Calculated properties

At the MS0 level, Fr3KBr2Cl2 [Cmmm] shows an E_mix (ref. Fr₃KBr₄ and Fr₃KCl₄, both Cmmm) of 1.551 meV per atom.